DFT results

Formula  Space group  Method  Result
Al2 Pd1 Ta1  P4/mmm  r²SCAN  mean Bader atomic volume of tantalum 20.1 Å^3; mean Bader atomic volume of palladium 21.5 Å^3; mean Bader atomic volume of aluminum 9.9 Å^3
Cu1 K6 O8 Si2  P-1  r2SCAN shifted to the HSE06 gap  n(589 nm) at 40° from the a axis 1.55; principal refractive index at 589 nm (axis inclined 48° to c) 1.57; principal refractive index at 589 nm (axis inclined 46° to c) 1.63
Ag1 Au5 Ca2 Pd2  P4/mbm  r²SCAN  plasma frequency ω_p 4.55 eV; root-mean-square Fermi velocity 7.80 ×10⁵ m/s; resistivity–mean free path product (ρλ) 20.0 ×10⁻¹⁶ Ω m²; minimum unscreened plasma frequency 4.06 eV; ħω_p (max) 4.78 eV; ρ_0λ along the best axis 18.8 ×10⁻¹⁶ Ω m²
Ca2 O4 Pt1  Imma  r²SCAN  nearest-neighbour Pt–O distance 2.04 Å; nearest-neighbour Ca–O distance 2.13 Å
magnetoplumbite-type SrGa3Cr9O19  -  r2SCAN+U  volume 10.3 Å3/atom
Li7 O6 Sb1  R3  r²SCAN  band gap pressure coefficient 73.0 meV/GPa; theoretical dE_g/d ln V -7.18 eV; theoretical derivative of the smallest direct gap with respect to ln V -6.44 eV; bulk modulus 98.4 GPa
Ta1 V5 W6  Immm  r²SCAN  plasma frequency ω_p 6.90 eV; root-mean-square Fermi velocity 5.57 ×10⁵ m/s; resistivity–mean free path product (ρλ) 6.66 ×10⁻¹⁶ Ω m²; minimum unscreened plasma frequency 6.53 eV; ħω_p (max) 7.53 eV; ρ_0λ along the best axis 5.77 ×10⁻¹⁶ Ω m²
Ca1 Pt4 Si12  Im-3  r²SCAN  plasma frequency ω_p 3.99 eV; root-mean-square Fermi velocity 4.51 ×10⁵ m/s; resistivity–mean free path product (ρλ) 15.2 ×10⁻¹⁶ Ω m²
Al8 Au4 Ba1 Si1  I4/mmm  r²SCAN  PDOS(E_F) of barium 5d orbitals per eV per atom of Ba 0.36; PDOS(E_F) of gold 5d orbitals per eV per atom of Au 0.043; PDOS(E_F) of aluminum 3p orbitals per eV per atom of Al 0.24; PDOS(E_F) of silicon 3p orbitals per eV per atom of Si 0.21
As1 Bi1 Ni1  P21/c  HSE  theoretical bandgap 0.00 eV
Ag1 Ga2 Hf1  P4/mmm  r²SCAN  interband ε_2 at 3 eV 15; interband ε_2 at 5 eV 9.2
Er1 Se6 Tb2 Tl3  C2/m  r2SCAN+rVV10  average net Bader charge per Tl atom 0.58 e; average net Bader charge per Tb atom 1.87 e; average net Bader charge per Er atom 1.89 e; average net Bader charge per Se atom -1.22 e